Computed values

We ran LC-ωPBE-D3(BJ)/SMD//B3LYP-D4 on Ge–O scission by HF2⁻(aq) in the Ge(OH)2F-OSiH3 cluster representing the oxide of SiGe (associative attack at 1 molar etchant, with 3 more water molecules included explicitly) (remark: this method missed its lab check; the change with temperature is unreliable) and found that its log10 of the reaction rate per bond in 1/s from the Eyring equation at 80 °C with 1 M etchant is 7.2.